Calculated properties

gaseous BH2(OH2), name: aquadihydridoboron by ωB97M-V without VV10//ωB97X-D3(BJ) → molecular dipole moment 4.40 D